Computed values

When the ScNi2Ga/ZnO (000-1) metal-semiconductor junction is calculated with r²SCAN, the specific interface energy γ_i is -2.66 J m-2.
We ran r²SCAN on the PdH/4H-SiC (000-1) metal-semiconductor junction and found that its specific interface energy γ_i is 0.27 J m-2.
When Ag on O-terminated diamond(001) is calculated with r²SCAN, the specific interface energy γ_i is -0.89 J m-2.
When the NbC/H-terminated diamond (110) metal-semiconductor junction is calculated with r²SCAN, the specific interface energy γ_i is 1.16 J m-2.
When the Ru2B3/ZnO (000-1) metal-semiconductor junction is calculated with r²SCAN, the specific interface energy γ_i is 1.54 J m-2.
When the NbGe2/AlSb (001) metal-semiconductor junction is calculated with r²SCAN, the specific interface energy γ_i is 1.29 J m-2.
When the TaNi3/4H-SiC (0001) metal-semiconductor junction is calculated with r²SCAN, the specific interface energy γ_i is 1.55 J m-2.
When the HfAl3/Ge (100) metal-semiconductor junction is calculated with r²SCAN, the specific interface energy γ_i is 1.04 J m-2.
We ran r²SCAN on the YAu/Ga2AsP (110) metal-semiconductor junction and found that its specific interface energy γ_i is -0.52 J m-2.
When the Rh/CdSe (0001) metal-semiconductor junction is calculated with r²SCAN, the specific interface energy γ_i is 1.03 J m-2.
We ran r²SCAN on the Hf2Ga/β-Ga2O3 (-201) metal-semiconductor junction and found that its specific interface energy γ_i is -2.41 J m-2.
When TaCo3 on 6H-SiC(0001) is calculated with r²SCAN, the specific interface energy γ_i is 1.22 J m-2.
We ran r²SCAN on the Sc/InP (110) metal-semiconductor junction and found that its specific interface energy γ_i is -3.32 J m-2.
When the Ta3Sb/diamond (100) metal-semiconductor junction is calculated with r²SCAN, the specific interface energy γ_i is 3.90 J m-2.
We ran r²SCAN on Pt3Sn on AlGaN2(000-1) and found that its specific interface energy γ_i is 1.31 J m-2.
When NiB on Ga2AsSb(110) is calculated with r²SCAN, the specific interface energy γ_i is 0.63 J m-2.